Calculated properties

r2SCAN+rVV10 predicts that the (110) surface of W has an ε<sub>d</sub> − E<sub>F</sub> of surface-layer W of 0.00 eV.